First-principles data

Rh5ZrP (P4/mmm), neutral rhodium vacancy (12-fold site), 28-atom cell, from the pure elements; SG4; formation energy 2.43 eV